First-principles data

1. tetragonal SnTiK2O6 in No. 99, Zr-on-Ti substitution (ZrTi), sublattice concentration 1/4: TASK mean density of states in a window of roughly ±0.4 eV centred on EF 0.507 states/eV per atom, DOS spin polarization near EF -82.99 %, net spin magnetisation per cell 8 μ_B, largest atomic spin magnetic moment 0.556 μ_B